Computed values

According to r²SCAN+rVV10, orthorhombic In$_{2}$AlFe$_{3}$Co$_{6}$ (Immm) has an average DOS within approximately ±0.4 eV of the Fermi level of 0.542 states/eV per atom, a spin polarisation near the Fermi level of -36.02 %, a maximum local spin moment of 3.039 Bohr magnetons and an energy relative to the composition-weighted average of Co$_{2}$FeAl and Co$_{2}$FeIn in their Fm-3m forms of 8.920 meV per atom.